compound; functional; remark; activation barrier relative to the adsorbed reactant [eV]
dissociation of adsorbed SiF2N(CH3)2 into adsorbed SiFN(CH3)2 and an adsorbed F atom on Si-terminated IrSi(011) (axes b < a < c); optB88-vdW//rev-vdW-DF2; the same calculation in rev-vdW-DF2 missed its lab check; 0.70